In3As2Sb (P3m1), neutral Sb vacancy, 24-atom cell, from the pure elements; LDA (remark: doubtful: it includes the strain energy of another functional's geometry); E_f 2.2 eV
CGe₃ (P6₃mc, no. 186), neutral germanium vacancy (V_{Ge}) (next to 3 C), Ge-rich limit, 32-atom supercell; PBE+D3 (remark: doubtful: it includes the strain energy of another functional's geometry); E_f -0.7 eV
GeO₈Si₃ (C2, no. 5), neutral germanium-on-silicon antisite (Ge_{Si}) (site 1 of 2), vs. pure elements, 24 atoms/cell; LDA; E_f 3.7 eV
GeHfS₈Zr₂ (P-42m, no. 111), neutral sulfur vacancy (V_{S}) (3-fold site), vs. pure elements, 24 atoms/cell; PET-OMat-S (machine-learned potential); E_f 1.5 eV
MnGa4 (Im-3m), neutral Ga-on-Mn antisite, 30-atom cell, Mn-rich; PBEsol (remark: doubtful); E_f 3.9 eV
rutile-type silicon dioxide, neutral oxygen vacancy (V_{O}), Si-rich limit, 24-atom supercell; PBEsol; E_f 2.3 eV
BNbO₄ (I4₁/amd, no. 141), neutral boron vacancy (V_{B}), vs. pure elements, 36 atoms/cell; LDA; E_f 11.7 eV
Ge2SSe (R3m), neutral Ge-on-Se antisite, 28-atom cell, from the pure elements; LAK (remark: doubtful: it includes the strain energy of another functional's geometry); E_f 1.5 eV
C₃GeSi₃Sn (P3m1, no. 156), neutral silicon vacancy (V_{Si}) (next to 4 C), vs. pure elements, 32 atoms/cell; LAK (remark: doubtful: it includes the strain energy of another functional's geometry); E_f 3.8 eV
Th-Cr-Al compound ThCr₄Al₈ (I4/mmm, no. 139), neutral thorium-on-aluminum antisite (Th_{Al}) (12-fold site), vs. pure elements, 26 atoms/cell; PET-OMat-S (machine-learned potential); E_f 2.4 eV
La-Al compound La₃Al₁₁ (C2/m, no. 12), neutral aluminum vacancy (V_{Al}) (10-fold site), Al-rich limit, 28-atom supercell; MACE-MPA-0 (machine-learned potential); E_f 1.0 eV
W4SSe7 (P3m1), neutral Se vacancy (site 2 of 7), 36-atom cell, from the pure elements; MACE-MPA-0+D3(BJ) (machine-learned potential); E_f 3.0 eV